Calculated properties

When an O atom (in C4H12NO3Si; bonded to 2 O) of the adsorbed product of the step O-SiMe2(NMe2)* + O3 → O-SiMe(NMe2)(CH2-OOOH)* (earlier: SiMe2(NMe2)2 binds at O-H and loses NMe2 as HNMe2) on silanol-terminated SiO2 (α-cristobalite, (101) face) with 4.9 single ≡Si–OH sites per nm² (coverage 0.61 per nm²) is calculated with r2SCAN+rVV10 (remark: the product may have lower forms), the length of the shortest oxygen–oxygen bond is 1.40 Å, the length of the longest oxygen–oxygen bond is 1.48 Å and the height relative to the topmost heavy atom of the surface before adsorption is 1.9 Å. When an O atom (bonded to 2 O) of intact adsorbed O3 on surface-hydroxylated m-HfO2(-111) (2.3 OH_t and 2.3 OH_br per nm²) (coverage 0.76 per nm²) is calculated with r2SCAN+rVV10, the length of the shortest oxygen–oxygen bond is 1.26 Å, the length of the longest oxygen–oxygen bond is 1.31 Å and the height relative to the topmost heavy atom of the surface before adsorption is 1.2 Å.